Simulation summary

Task: estimate the GFN1-xTB (tight binding) result for Pb4ZnSe3Te2 (R-3m).
Answer: lowest optical phonon at the zone centre (negative if imaginary) -27.21 cm⁻¹

Q: What does GGA-PBEsol give for Ba2SrMoO6 (Fm-3m)?
A: The lowest optical phonon at the zone centre (negative if imaginary) is -152.0 cm⁻¹, the mean electronic relative permittivity is 4.788, the long-wavelength refractive index (mean over directions) is 2.188 and the birefringence (extraordinary less ordinary index) is 0.000.